thermal ALD of TiSi2 on Si/Ti-terminated C54-TiSi2(131) (axes a < b < c) from Ti(CH3)Cl3, then SiH3CH3, doses: 10 Pa for 2 s then 100 Pa for 10 s, with 5 s purges | a mean-field microkinetic model on RPBE//rev-vdW-DF2 (worse than guessing on published processes) (remark: this model missed its lab check; growth from the precursor alone may be false; the model has no sink for the precursor's carbon, so any that stays limits growth; saturation is unsure, as dense layers rebuild the surface; no growth of TiSi2, with solid C favoured; that may be false, as this functional puts deposition too far uphill) | net GPC (Si, 100 °C) 0.0055 atoms/nm² | net GPC (Ti, 100 °C) 0.00 atoms/nm² | net GPC (Si, 200 °C) 0.013 atoms/nm² | net GPC (Ti, 200 °C) 0.0064 atoms/nm² | net GPC (Si, 300 °C) 0.00 atoms/nm² | net GPC (Ti, 300 °C) 0.00 atoms/nm²
thermal ALD of ZrSi2 on Si-terminated ZrSi2(021) (axes c < a < b) from Zr(N(CH3)2)4, then SiHCl3, then H2, doses: 10 Pa for 2 s then 100 Pa for 10 s then 100 Pa for 10 s, with 5 s purges | a mean-field microkinetic model on rev-vdW-DF2 (worse than guessing on published processes) (remark: this model missed its lab check; growth from the precursor alone may be false; the model has no sink for the precursor's carbon, so any that stays limits growth; saturation is unsure, as dense layers rebuild the surface; no growth of ZrSi2, with solid C favoured; that may be false, as this functional puts deposition too far uphill; the amount may depend on the film's assumed reach; the precursor alone deposits more if its residues can form a compound; not yet steady) | net GPC (Si, 400 °C) -0.0083 atoms/nm² | net GPC (Zr, 400 °C) 0.00 atoms/nm²
thermal ALD of Ti5Si3 on Si/Ti-terminated Ti5Si3(0001) from TiF4, then SiH4, then H2, doses: 10 Pa for 2 s then 100 Pa for 10 s then 100 Pa for 10 s, with 5 s purges | a mean-field microkinetic model on optB88-vdW//rev-vdW-DF2 (worse than guessing on published processes) (remark: this model missed its lab check; some by-products' volatility is assumed; no growth of Ti5Si3, with solid TiH2 favoured; that may be false, as this functional puts deposition too far uphill) | net GPC (Si, 100 °C) 0.00 atoms/nm² | net GPC (Ti, 100 °C) 0.00 atoms/nm²